r²SCAN run on HoAuGe in P63mc finished: shear modulus of elasticity = 51.0 GPa, Young's modulus = 132 GPa, Poisson's ratio σ = 0.29, theoretical density = 11.7 g/cc, bulk modulus = 102 GPa, universal anisotropy factor AU = 0.26